## amorphous multicomponent oxide with In, Ga and Zn cations in a mole ratio of 3:1:1, O atom (bonded to 3 In and 1 Ga; 2.51 Å from the defect) at interstitial H (charge -1; as a hydroxyl; nearest metals Ga at 2.4 Å, Ga at 2.4 Å, In at 3.0 Å, In at 3.0 Å and Zn at 3.3 Å)
r2SCAN meta-GGA results
remark: not checked against measurements; a learned potential made the glass; metals trap two of the electrons, and in HSE06 such forms are almost never as stable as charge +1; includes a lasting rearrangement of the glass; without the cell's charged background, about 0.2 eV higher per unit of positive charge; with the core hole its sign may differ
initial-state O 1s binding energy relative to the average for oxygen in the defect-free film: 0.28 eV
defect-induced initial-state shift in the O 1s binding energy of the same atom: -0.16 eV

## Cu₂O (copper oxide) in No. 224, Na_Cu–Hᵢ center, charge +1, C1 symmetry, local vibrational mode: the highest of 6, mainly a stretch of O-H
r2SCAN meta-GGA results
remark: the structure may be metastable in r2SCAN
wave number within the harmonic approximation: 3368 cm⁻¹
harmonic vibrational frequency of the deuterated defect (H → D): 2453 cm⁻¹
harmonic wavenumber after ¹⁶O → ¹⁸O isotopic substitution of one oxygen atom 0.98 Å from the defect's hydrogen: 3357 cm⁻¹

## CH3CHOH adsorbed on Mo(110) precovered with 2.9 (CH3)3CN per nm², 1.75 nm² cell
rev-vdW-DF2 results
remark: this method missed its lab check on clean surfaces
E_form (ref. CH₄(g), H₂O(g), H₂(g)): 1.36 eV

## SiH3SiHSiH3 adsorbed on Si-terminated tetragonal WSi2(112) precovered with 9.6 Si per nm², 1.24 nm² cell
r2SCAN+rVV10//rev-vdW-DF2 results
remark: the same calculation in rev-vdW-DF2 missed its lab check on clean surfaces; the surface itself rearranges
formation energy relative to SiH₄(g) and H₂(g): -1.22 eV
weakening of adsorption relative to the clean surface (positive if weaker): -0.07 eV

## Hf(HN(CH3)2)(N(CH3)2)(NH2)Cp adsorbed on Hf/N-terminated HfN(100)
rev-vdW-DF2 results
remark: this method missed its lab check; some starts fell apart, so it may be short-lived
formation energy ΔEf with respect to solid hafnium and gaseous CH₄, NH₃ and H₂: 4.49 eV

## aqueous-phase reaction of HF, aided by H₃O⁺, with the silicon nitride model compound Si(NHSiH₃)(OH)₂-NHSiH₃ to break the Si–N bond, 3 additional explicit water molecules, 1 M preassociated etchant, alternative associative pathway, not the lowest path found
r2SCAN-D4/SMD//B3LYP-D4 results
remark: this method missed its lab check; rough, as a constrained structure stands in for a saddle; ωB97M-V's Si-N barriers are far below those from measured etch rates
Gibbs free energy barrier at 25 °C (largest rise from the reactants or any preceding minimum): 31.4 kJ/mol

## In₂O₃ in the amorphous phase, In atom (bonded to 6 O at 2.01 to 2.48 Å), undefected host, quenched structure no. 7
r2SCAN meta-GGA results
remark: such values missed their lab check, which had only other elements; a learned potential made the glass
¹¹⁵In NQCC (C_Q): -191 MHz
η (EFG): 0.56

## amorphous InGaZnO₄ slab bearing 6.9 OH per square nanometer of surface, band of the Ga-O stretch of OH bonded to Ga (one mode per cell) at the reacting site before the step O-H* + SiH3(NiPr2) → O-SiH3* + HNiPr2, 1.2 nm² per periodic cell
rev-vdW-DF2 results
remark: such values missed their lab check in r2SCAN+rVV10; one small patch, and a learned potential made the glass
wave number (harmonic): 641 cm⁻¹

## Ti₂CN in No. 141, vacancy-mediated Sn diffusion, atomically ordered alloy, impurity substituting for titanium and paired with a vacant titanium site
optB86b-vdW on r2SCAN geometries results
remark: the same calculation in r2SCAN missed its lab check; diffusion in real samples may be far faster
activation energy of diffusion with equilibrium vacancies, referenced to bulk Ti: 9.84 eV

## hydroxylated α-Al2O3(0001), with 15.3 bridging OH per nm², reaction O-Ti(OiPr)3* + H2O → O-Ti(OH)(OiPr)2* + iPrOH (co-reactant's ligand exchange; following O-H* + Ti(OiPr)4 → O-Ti(OiPr)3* + iPrOH; the grafted Ti is bonded to one O and two OH of the surface), 1.37 nm² cell
RPBE//r2SCAN+rVV10 results
remark: not checked against measurements
ΔE_ads of the pre-reaction complex (negative when bound): -0.25 eV
reaction energy from separated reactants to separated products: -0.20 eV
reaction energy at the best site found, after byproduct desorption and relative to the separated reactants: -0.30 eV
energy of reaction with all products still adsorbed, relative to the isolated reactants: 0.02 eV
desorption energy of the gas-phase product: -0.22 eV

## Si₃H₈* → SiH₃SiHSiH₃* + H* on Co/Si-terminated CoSi(100) with 1.9 EtCp/nm² preadsorbed, slab cell with a surface area of 1.56 nm²
r2SCAN+rVV10//rev-vdW-DF2 results
remark: the same calculation in rev-vdW-DF2 missed its lab check on clean surfaces' barriers; it may split as it lands; the barrier may be too high, as the path starts above the reactants' lowest state; the slab's lower magnetic state isn't used
barrier height from the adsorbed reactant to the transition state: 0.55 eV

## Pca2₁ HfO₂ with 12.5% Gd on cation sites and 6.25% F on anion sites, unstressed, disorder represented by a single Hf₂₈Gd₄O₆₀F₄ quasirandom cell
r2SCAN meta-GGA results
remark: not checked against measurements
lattice parameter a: 5.284 Å
lattice constant b: 5.087 Å
lattice constant c: 5.128 Å

## (2×1)-reconstructed Si(100) surface with each dimer atom capped by a single H, gain peak (mostly the symmetric C-H stretch of CH2 bonded to C and N) in the infrared difference spectrum (after less before, reacting groups only, field normal to the surface, 20 cm-1 line width) of the step Si-H* + Hf(NEtMe)4 → Si-Hf(NEtMe)3* + HNEtMe, 1.2 nm² per periodic cell
r2SCAN+rVV10 results
remark: the product may have lower forms
wave number (harmonic): 2892 cm⁻¹

## hydroxylated wurtzite ZnO(0001), with 5.6 bridging OH per nm², surface O atom (bonded to H and Zn, and to Ga of the adsorbate; 0.5 Å above the adsorbate-free surface's top heavy atom) beside the adsorbed product of the step O-GaMe2* + H2O → O-GaMe(OH)* + CH4 (earlier: GaMe3 binds at O-H and loses Me as CH4), coverage 0.92 per nm²
r2SCAN on r2SCAN+rVV10 geometries results
remark: the slab has an unscreened polarization field; the product may have lower forms
O Bader charge (ground state): -1.30 e
Bader charge on core-ionised O, counting the hole's positive charge: -0.81 e

## Zn migration along the hcp Ru (101̄3)[12̄10] symmetric tilt GB
DFT (PBEsol) results
remark: the same calculation in r2SCAN missed its lab check
vacancy-mediated migration barrier of substitutional Zn on Ru sites along [12̄10], as an Zn–vacancy pair: 1.33 eV
vacancy-mediated migration barrier of substitutional Zn on Ru sites along [303̄2̄], as an Zn–vacancy pair: 3.21 eV

## β-Si3N4(0001) with 6.0 NH2 and 6.0 NH per nm², reaction N-SiH2(NHtBu)* + NH2 → N-SiH(NHtBu)* + NH3 (hydrogen abstraction by a radical; following N-H* + SiH2(NHtBu)2 → N-SiH2(NHtBu)* + tBuNH2; the grafted Si is bonded to one NH of the surface), 1.50 nm² cell
HSE06-D3(BJ)//r2SCAN+rVV10 with a ωB97M-V cluster correction results
remark: not checked against measurements
reaction energy from separated reactants to separated products: -0.73 eV
energy of reaction with all products still adsorbed, relative to the isolated reactants: -0.99 eV
desorption energy of the gas-phase product: 0.26 eV

## monoclinic Ga₂O₃, Ca_Ga–Ti_Ga center, charge +1, spin 1/2, on the Ga site with 6 O at a mean 2.00 Å and the Ga site with 6 O at a mean 2.00 Å, about C1 symmetry, nucleus: O with 3 Ga at 1.86 to 1.95 Å, 2.76 Å from the atom with the most spin
HSE06 hybrid DFT results
¹⁷O principal hyperfine coupling constant (smallest in magnitude): -0.40 MHz
¹⁷O A-tensor eigenvalue of intermediate magnitude: -0.71 MHz
¹⁷O A-tensor eigenvalue of largest magnitude: -23.0 MHz
core spin-polarisation contribution to A_iso(¹⁷O): 5.98 MHz

## amorphous multicomponent oxide with In, Ga and Zn cations in a mole ratio of 3:2:1, O atom (neighbours Ga at 2.07 Å (which has 5 O), In at 2.13 Å (6 O), In at 2.16 Å (6 O), In at 2.27 Å (6 O)), no defects, quench #7, broadening = 1 eV, energy calibrated to expt. ZnO peak
r2SCAN with half a core hole results
remark: such values missed their lab check; a learned potential made the glass
O K-edge absorption onset at a cross section of 0.25 Mb: 531.77 eV
absorption-weighted mean photon energy ⟨E⟩ at the O K edge from 528 to 548 eV: 538.69 eV
location of the 1st of 2 maxima in the O K-edge absorption cross-section: 533.9 eV
energy of the 2nd of 2 peaks in the O K-edge XANES: 539.6 eV

## argutite (GeO₂), Tc_Ge center, M_tot = 3 μ_B at q = 0, M_tot = 2 μ_B at q = -1
DD-r2SCAN results
acceptor ionization energy (0/-): 4.21 eV
acceptor level (0/-) below Ec: 0.79 eV

## Mg3CdTe4 in P-43m, Co on Mg's site, an ordered alloy
r2SCAN+rVV10 results
unpaired electron number in the q = +1 state: 4
unpaired electron number in the q = 0 state: 3
unpaired electron number in the q = -1 state: 2
local magnetic moment on the Co atom in charge state +1, within its PAW sphere: 2.51 μB
local magnetic moment on the Co atom in charge state 0, within its PAW sphere: 2.41 μB
local magnetic moment on the Co atom in charge state -1, within its PAW sphere: 1.86 μB

## zircon-type HfSiO₄, Ti_Hf–V_O center, charge -1, spin 1/2, about Cs symmetry, nucleus: O with 1 Si at 1.62 Å, 1 Hf at 2.09 Å and 1 Ti at 2.24 Å, 2.24 Å from the atom with the most spin, mean of 2 alike
r2SCAN on HSE06 geometries results
¹⁷O NQCC: -2.56 MHz
local spin population from Voronoi analysis: 0.000 electrons

## diffusion of the pair of substitutional B and a vacancy on Si sites along the coincidence interface of tetragonal MoSi2(110) with Ti-terminated TiN(111), 4:9 surface unit cells, twist angle 0.1°, in-plane strain in TiN of 0.9% and 0.6%
DFT (PBEsol) results
remark: the same calculation in r2SCAN missed its lab check; an idealized interface
ΔE_seg (reference: same defect in bulk MoSi₂, negative = segregation favored): -1.55 eV

## the reaction acac* + N2H4* → Hacac* + NH2NH* on Rh(100), Hacac: acetylacetone (enol), acac: acetylacetonate
rev-vdW-DF2 results
stretched N-H bond length in the TS geometry (bond breaking): 1.59 Å
dTS(O-H), forming bond: 1.09 Å
TS imaginary mode frequency with a frozen slab (absolute value): 563 cm⁻¹
net Bader charge of the adsorbate at the transition state: -0.65 e
ZPE difference between transition state and initial state: -0.11 eV

## ordered Hf₀.₅Zr₀.₅O₂ in No. 7, Sc_Hf–V_O center, polar orthorhombic phase, Hf and Zr in alternate (001) planes, charge +2, spin 1/2, on the O site with 2 Hf and 1 Zr at a mean 2.11 Å, about C1 symmetry, nucleus: Zr with 7 O at 2.09 to 2.22 Å, 2.17 Å from the atom with the most spin
HSE06 hybrid DFT results
⁹¹Zr quadrupole coupling constant CQ: 13.9 MHz
quadrupole asymmetry parameter: 0.45
local spin population from Voronoi analysis: -0.012 electrons
PAW-sphere s spin population of the atom: -0.003 electrons
p-orbital spin population in the atom's PAW sphere: -0.001 electrons
integrated d spin density inside the atomic PAW sphere: -0.009 electrons

## wurtzite GaN in P63mc, Be on Ga's site next to Zn on Ga's site, net spin 1 μB at charge +1 and 0 μB at charge 0
DD-r2SCAN results
remark: one charge is never the lowest (negative U)
generalized coordinate change ΔQ, charge states +1/0: 2.01 amu^½ Å
maximum atomic displacement between charge states +1 and 0: 0.18 Å

## Ta substituting for Al at the Σ11 (113)[1-10] symmetric tilt grain boundary in L12 Al3Sc, one solute atom per 1.11 nm²
RPBE results
remark: not checked against measurements
solute segregation energy to the energetically preferred site from a substitutional site in bulk Al₃Sc (negative if bound): -0.24 eV

## F-doped rutile GeO₂ (P42/mnm) with 3.12% of the O sites substituted (2.2×10²¹ cm⁻³), periodic neutral impurities, r2SCAN lattice of the undoped host, spin-orbit coupling neglected
r2SCAN meta-GGA results
remark: not checked against measurements
band velocity renormalization v/v_undoped at the Fermi surface (corrected for Brillouin-zone folding): 0.99
spectral weight retained by the unfolded band at EF: 97 %
F contribution to the band at the Fermi level: 1.3 %
wavefunction weight of the undoped band on the replaced atom at kF: 1.5 %

## RhSi (rhodium silicide) in No. 62, vacancy-mediated La diffusion, Si-site species + V_Si pair, cell setting b < a < c, chemical-potential range cut off by elemental precipitation or spontaneous vacancies, stability against other compounds not imposed
optB86b-vdW on r2SCAN geometries results
remark: the same calculation in r2SCAN missed its lab check; may not be converged with the cell's size; diffusion in real samples may be far faster
activation energy of diffusion with equilibrium vacancies, Rh-rich: 1.67 eV
activation energy of diffusion with equilibrium vacancies, Si-rich: 3.24 eV

## amorphous gallium zinc oxide with an atomic Ga:Zn ratio of 2:1, Ga atom (bonded to 4 O at 1.82 to 1.86 Å) (the 3rd highest in coupling of 4 such), undefected host, quenched structure no. 8
HSE06 on r2SCAN geometries results
remark: such values missed their lab check; a learned potential made the glass; the sign means little, as η is near 1
nuclear quadrupole coupling constant C_Q of ⁷¹Ga: -11.5 MHz

## otherwise H-terminated 4H-SiC(112̄0), reaction CH3Cl(g) → CH3* + Cl* (dissociative adsorption; CH3 goes to the C atom and Cl to the Si atom) at two bonded surface atoms (bare Si and bare C), A_cell = 1.07 nm²
transition-state theory on r2SCAN+rVV10 results
remark: this method missed its lab check on barriers
base-10 logarithm of the forward reaction rate (s⁻¹ per vacant site) for the gaseous reactant at 1 Torr and 1100 °C: 3.2
base-10 logarithm of the forward reaction rate (s⁻¹ per vacant site) for the gaseous reactant at 1 Torr and 1350 °C: 3.4
base-10 logarithm of the forward reaction rate (s⁻¹ per vacant site) for the gaseous reactant at 1 Torr and 1600 °C: 3.5
log10 surface reaction rate constant (s⁻¹, from the adsorbed state, 1100 °C): 11.2
log10 surface reaction rate constant (s⁻¹, from the adsorbed state, 1350 °C): 11.6
log10 surface reaction rate constant (s⁻¹, from the adsorbed state, 1600 °C): 11.9

## amorphous Al2O3 between W(110) electrodes with 6.2 more O per nm², Al atom (bonded to 6 O at 1.76 to 2.17 Å; bonded to the added O; 3.6 Å into the amorphous Al2O3 from the electrode's outer plane) at interstitial O (1.4 Å outside the electrode's outer plane) in a stack
LAK ΔSCF on r2SCAN geometries results
remark: atoms' shifts narrowly missed their lab check; one small model of the interface; the stack has a lower, rebuilt form; the shift's zero is unsure by a few tenths of an eV; the frozen core made Al's shifts 12% off in test molecules
Al 2p BE shift (reference: mean peak position in defect-free amorphous Al₂O₃, 3–5.5 Å from the metal): -0.22 eV

## ordered Mg₀.₅Zn₀.₅Se in No. 115, Ag_Zn center, ordered phase of the alloy
DD-RSH-CAM results
remark: a charge may not be stable; a lower state may be missing; a further charge may be stable; this method missed its lab check
q_max (stable charge states): 2 e